First-principles data

Compound; Symmetry; System; Method; Result
CsRbAl2S4; C2; -3% uniaxial strain along [010]; r2SCAN; "lowest optical-branch frequency at the BZ center (negative for an imaginary mode) 33.70 cm^-1; mean electronic dielectric constant ε∞ 3.272; polarization-averaged long-wavelength refractive index 1.809"
Al4LaY; F-43m; -; PBEsol; lowest optical-branch frequency at the BZ center (negative for an imaginary mode) 131.8 cm^-1